Simulation summary

When interstitial hydrogen near the interface between SiO<sub>2</sub> and Si(111) (9.0 Å into Si from interface 2, 2 Si bonds at q = +1, 1 Si bonds at q = -1) is calculated with r2SCAN (remark: one site in one model; a metastable level in HSE06; the same calculation in HSE06 missed its lab check), the E(+1/0) − E<sub>V</sub>, with E<sub>V</sub> of Si is 0.61 eV and the E(0/-1) − E<sub>V</sub>, with E<sub>V</sub> of Si is 0.57 eV.
When a regular Si-Si bond with added O near the interface of Si4O5N2 on Si(001) (0.1 Å into the amorphous Si4O5N2 from interface 2) is calculated with r2SCAN (remark: one site in one model; one charge is only metastable; the same calculation in HSE06 missed its lab check), the E(+2/+1) − E<sub>V</sub>, with E<sub>V</sub> of Si is -0.11 eV.
We ran HISS on a Si dangling bond (backed by three Si, a centre of the Pb family) near the interface of HfO2/SiO2 on Si(110) (0.6 Å into the Si from interface 4, the lower (110) face of Si against SiO2) (remark: one site in one model; the same calculation in HSE06 failed its lab check) and found that its E(+1/0) − E<sub>V</sub>, with E<sub>V</sub> of Si is 0.08 eV and its E(0/-1) − E<sub>V</sub>, with E<sub>V</sub> of Si is 1.23 eV.
We ran HISS on an O vacancy near the interface of Hf0.5Zr0.5O2/SiO2 on Si(001) (2.6 Å into the amorphous SiO2 from interface 4, the lower (001) face of Si against SiO2, at a site bonded to 2 Si) (remark: one site in one model; a metastable level in HSE06; includes a wider rearrangement of the stack; not converged with the cell's size; the same calculation in HSE06 missed its lab check) and found that its E(+2/+1) − E<sub>V</sub>, with E<sub>V</sub> of Si is 1.25 eV.
We ran HISS on an O vacancy with added Cl near the interface of Al2O3 on Si(001) (0.2 Å into the amorphous Al2O3 from interface 1, the upper (001) face of Si against Al2O3) (remark: one site in one model; one charge is only metastable; the same calculation in HSE06 missed its lab check) and found that its E(+1/0) − E<sub>V</sub>, with E<sub>V</sub> of Si is 1.66 eV.
When near-interface O vacancy in Si<sub>2</sub>N<sub>2</sub>O/Si(001) (z = 1.8 Å into a-Si<sub>2</sub>N<sub>2</sub>O (z = 0 at interface 2), bonding neighbors: 2 Si) is calculated with TASK (remark: one site in one model; the defect moves or rebonds away from this site; its rebonding leaves an atom further out short of a bond; the same calculation in HSE06 missed its lab check), the E(+1/0) − E<sub>V</sub>, with E<sub>V</sub> of Si is 0.51 eV.
We ran TASK on an Si2=N• dangling bond near the Si<sub>3</sub>N<sub>4</sub>/Si(001) interface (Si side of interface 1, d = 0.6 Å) (remark: one site in one model; one charge is only metastable; the same calculation in HSE06 failed its lab check) and found that its E(+1/0) − E<sub>V</sub>, with E<sub>V</sub> of Si is -0.88 eV.
When interstitial oxygen near the interface between HfO<sub>2</sub> and Si(001) (0.9 Å into the amorphous HfO2 from interface 2, the lower (001) face of Si against HfO2, bonded to 1 Hf + 1 Si at charge 0, bonded to 1 Hf + 1 Si at charge -2) is calculated with HISS (remark: one site in one model; one charge is only metastable; the glass itself may hold the carrier; the defect moves or rebonds away from this site; the same calculation in HSE06 missed its lab check), the E(0/-2) − E<sub>V</sub>, with E<sub>V</sub> of Si is 2.07 eV.